Computed values

| formula | space group | functional | result |
|---|---|---|---|
| Nb2Ni3Zn | Fmmm | r²SCAN | niobium 4d occupation number per atom 4.5; occupied Nb 4d band center relative to the Fermi level -2.41 eV; nickel 3d occupation number per atom 8.8; occupied Ni 3d band center relative to the Fermi level -1.83 eV; zinc 3d occupation number per atom 9.9; occupied Zn 3d band center relative to the Fermi level -7.37 eV |
| Na3Ac2(BO3)3 | Amm2 | r²SCAN | actinium 6d occupation number per atom 1.1; centre of gravity of the occupied Ac 6d states with respect to the top of the valence band -2.73 eV; actinium 5f occupation number per atom 0.4; centre of gravity of the occupied Ac 5f states with respect to the top of the valence band -2.27 eV; boron 2p occupation number per atom 1.1; centre of gravity of the occupied B 2p states with respect to the top of the valence band -3.85 eV |
| Pb2NiPdO6 | R3 | r2SCAN+U | lead 6s occupation number per atom 1.5; centre of gravity of the occupied Pb 6s states with respect to the top of the valence band -6.57 eV; lead 6p occupation number per atom 0.9; centre of gravity of the occupied Pb 6p states with respect to the top of the valence band -4.23 eV; nickel 3d occupation number per atom 8.2; centre of gravity of the occupied Ni 3d states with respect to the top of the valence band -3.96 eV |
| La2RhIn | Cmcm | r²SCAN | lanthanum 5d occupation number per atom 2.1; occupied La 5d band center relative to the Fermi level -1.90 eV; lanthanum 4f occupation number per atom 0.2; occupied La 4f band center relative to the Fermi level -1.82 eV; rhodium 4d occupation number per atom 8.3; occupied Rh 4d band center relative to the Fermi level -2.61 eV |